{"compound": "CH₃NH₂ on the (110) surface of molybdenum", "method": "r2SCAN+rVV10//rev-vdW-DF2", "remark": "the same calculation in rev-vdW-DF2 missed its lab check", "adsorption energy ΔE_ads (exothermic negative) [eV]": -1.39, "formation energy w.r.t. CH₄(g) + NH₃(g) + H₂(g) [eV]": -0.24}
{"compound": "Ru(0001) surface covered by disordered RuO₂ with 3.8 OH/nm² (Ru native-oxide model)", "system": "reaction OH* + H2 → H* + H2O, 1.57 nm² cell, gas at 10 Pa", "method": "transition-state theory on optB88-vdW//r2SCAN+rVV10", "remark": "not checked against measurements; its electronic state is in doubt; one patch of a glass that a learned potential made", "EA (Arrhenius) for volatile product desorption at 250 °C [eV]": 1.06, "log10 of the rate coefficient for desorption of the gaseous product in s⁻¹ at 250 °C": 6.7}